Simulation summary

Na1 O4 U1 (R3̄m, #166), +1.2% biaxial strain in the (0001) plane by r²SCAN+SOC => calculated band gap 0.0 eV
Pb1 Rb2 Se4 Sn2 (C2/m, #12) by PET-OMat-S (machine-learned potential) => volume 34 A^3/atom